Formula & Case & Functional & Remark & ⁷¹Ga C_Q [MHz] \\
\hline
amorphous InGaZnO4 (cooled at 270 K/ps) & Ga atom (bonded to 4 O at 1.83 to 1.84 Å), defect-free, quenched sample 2 & HSE06 on r²SCAN geometries & such values missed their lab check; a learned potential made the glass; the sign means little, as η is near 1 & -13.8 \\